With r²SCAN, we obtain for Fe2GaAl3 [No. 99] a largest atomic moment of 1.32 μB, a magnetisation of 0.00 T, a size of the spin polarisation at Fermi level of 0.0 % and a lead of parallel spins over the best other order of -74 meV per magnetic atom.

With r²SCAN, we obtain for K2ZnP2 [No. 36] a net magnetic moment of 0.0 μB/atom.

Calculations on La4Pt3 [No. 220] with GGA-PBE yield a volume of 28 Å³/atom.

Calculations on Mg2Zr5Pt [No. 140] with r²SCAN (remark: the magnetic order is undecided) yield a largest atomic moment of 0.46 μB, a magnetisation of 0.00 T, a size of the spin polarisation at Fermi level of 0.0 % and a lead of parallel spins over the best other order of -1 meV per magnetic atom.

Calculations on KAg3F3 [No. 12] with r²SCAN yield a formation energy of -1.5 eV/atom.

With HSE06+D3, we obtain for Mn4AsBr5 [No. 12] a volume of 23 Å³/atom.

With a study of an altermagnet's splitting in HSE06 (with r²SCAN's k-mesh correction), we obtain for CuMnSI [Cc] (remark: from a coarse k-mesh) a mean altermagnetic splitting in HSE06 of 0.061 eV.

With r²SCAN, we obtain for Eu3Cu2P2N [I4/mmm] a formation energy of -0.9 eV/atom.